DFT results

When orthorhombic SmThGe2 (Amm2) is calculated with r2SCAN, the average formation energy E_f for a vacancy set is 1.96 eV.

We ran r2SCAN on monoclinic ordered ZrVGe0.75Si0.25 (Pm) and found that its average formation energy E_f for a vacancy set is 2.75 eV.

We ran r2SCAN on tetragonal PaCo2Si2 (I4/mmm) and found that its average formation energy E_f for a vacancy set is 2.63 eV.

We ran r2SCAN+rVV10 on Sr2HgBi (P4/mmm) and found that its average formation energy E_f for a vacancy set is 1.05 eV.

When orthorhombic Zr4Mn3Fe2Ni2Ru (Amm2) is calculated with r2SCAN, the average formation energy E_f for a vacancy set is 2.24 eV.

When rhombohedral V4Os (R-3m) is calculated with r2SCAN, the average formation energy E_f for a vacancy set is 3.04 eV.

When Ti2VMo3Os (Pnma) is calculated with r2SCAN, the average formation energy E_f for a vacancy set is 3.08 eV.

We ran r2SCAN on Ho3Rh2Si3 (Cmcm) and found that its average formation energy E_f for a vacancy set is 1.84 eV.